Calculated properties

Task: estimate the PBE+D3(BJ) result for a sheet of ZrSnSe4 (P2/m) (1 layer).
Answer: energy of cleavage 0.39 J/m^2

Task: estimate the LDA result for the (010) face of CrMnAs2 (#26) (18.2 Å thin film) (remark: doubtful: it includes the strain energy of another functional's geometry).
Answer: surface energy σ 2.51 J/m^2